First-principles data

Compound  Space group  System  Method  Remark  Result
Ir  No. 225  uniaxial tension along [111] superimposed on a constant hydrostatic tensile stress of 2 GPa, other stress components relaxed, stress and strain relative to the hydrostatic state  r2SCAN meta-GGA  past the first instability in r2SCAN  true stress σ at a tensile strain of 22.5% 46.5 GPa
Si  No. 227  ordered As-for-Si substitution (1 per 32 Si sites), cell formula Si₃₁As, SG I4̄3m, charge 0, tensile axis [111], other σ_ij = 0  RPBE  -  true stress σ at a tensile strain of 1% 1.40 GPa; true stress σ at a tensile strain of 2.5% 3.58 GPa; true stress σ at a tensile strain of 5% 7.24 GPa; true stress σ at a tensile strain of 7.5% 10.6 GPa; true stress σ at a tensile strain of 10% 13.2 GPa; true stress σ at a tensile strain of 12.5% 15.0 GPa
RuAl  Pm-3m  in tension along [111], other stresses relaxed  r2SCAN meta-GGA  run without spin, though a magnetic state lies lower at the highest stress; past the first instability in r2SCAN  true stress σ at a tensile strain of 15% 24.3 GPa; true stress σ at a tensile strain of 17.5% 24.7 GPa; true stress σ at a tensile strain of 20% 24.5 GPa; true stress σ at a tensile strain of 22.5% 24.3 GPa; true stress σ at a tensile strain of 25% 24.4 GPa; true stress σ at a tensile strain of 27.5% 24.3 GPa
C  Fd-3m  in tension along [210], other stresses relaxed  DFT (PBEsol)  -  true stress σ at a tensile strain of 15% 112.7 GPa; true stress σ at a tensile strain of 17.5% 121.0 GPa
Co1 Si2  No. 225  cubic fluorite phase, [110] tensile loading, zero lateral and shear stresses  RPBE  past the first instability in r2SCAN  true stress σ at a tensile strain of 14.4% 23.2 GPa; true stress σ at a tensile strain of 14.7% 23.3 GPa
As1 Ga1  No. 216  ordered Al-for-Ga substitution (1 per 8 Ga sites), cell formula Ga₇AlAs₈, SG F4̄3m, charge 0, tensile axis [111], other σ_ij = 0  DFT (PBEsol)  -  true stress σ at a tensile strain of 1% 1.28 GPa; true stress σ at a tensile strain of 2.5% 3.14 GPa; true stress σ at a tensile strain of 5% 6.02 GPa; true stress σ at a tensile strain of 7.5% 8.53 GPa; true stress σ at a tensile strain of 10% 10.6 GPa; true stress σ at a tensile strain of 12.5% 12.1 GPa
Ru1 Si1  No. 221  under [100] uniaxial tensile stress  DFT (PBEsol)  past the first instability in r2SCAN  true stress σ at a tensile strain of 8.8% 27.5 GPa; true stress σ at a tensile strain of 10% 27.7 GPa; true stress σ at a tensile strain of 12.5% 26.9 GPa
Ge  No. 227  [111] tensile test at a constant confining pressure of 4 GPa, other stresses relaxed, stress and strain measured from the hydrostatically compressed state  RPBE  -  true stress σ at a tensile strain of 15% 13.9 GPa; true stress σ at a tensile strain of 17.5% 14.6 GPa; true stress σ at a tensile strain of 20% 14.7 GPa; true stress σ at a tensile strain of 22.5% 14.5 GPa; true stress σ at a tensile strain of 25% 14.2 GPa
BaTiO3  P4mm  tetragonal perovskite structure, in tension along [001], other stresses relaxed  RPBE  in r2SCAN the structure is unstable, or nearly so, even before it's strained  true stress σ at a tensile strain of 40% 12.0 GPa; true stress σ at a tensile strain of 42.5% 11.7 GPa; true stress σ at a tensile strain of 45% 11.2 GPa
Ta  No. 229  [111] tensile test at a constant confining pressure of 8 GPa, other stresses relaxed, stress and strain measured from the hydrostatically compressed state  RPBE  past the first instability in r2SCAN  true stress σ at a tensile strain of 22.5% 25.8 GPa; true stress σ at a tensile strain of 25% 27.7 GPa; true stress σ at a tensile strain of 27.5% 29.3 GPa; true stress σ at a tensile strain of 30% 30.6 GPa; true stress σ at a tensile strain of 32.5% 31.3 GPa; true stress σ at a tensile strain of 35% 31.6 GPa
Al1 N1  No. 186  ordered Si-for-Al substitution (1 per 8 Al sites), WZ structure, P3m1 Al₇SiN₈ cell, charge state q = 0, tension ∥ [0001], other σ_ij = 0  DFT (PBEsol)  -  true stress σ at a tensile strain of 13.1% 31.1 GPa; true stress σ at a tensile strain of 13.8% 30.9 GPa; true stress σ at a tensile strain of 14.4% 30.2 GPa; true stress σ at a tensile strain of 15% 28.8 GPa
SiO2  P3121  α-quartz structure, in tension along [2-1-10], other stresses relaxed  RPBE  -  true stress σ at a tensile strain of 20% 27.4 GPa; true stress σ at a tensile strain of 22.5% 31.0 GPa; true stress σ at a tensile strain of 25% 34.4 GPa; true stress σ at a tensile strain of 27.5% 37.5 GPa; true stress σ at a tensile strain of 30% 40.1 GPa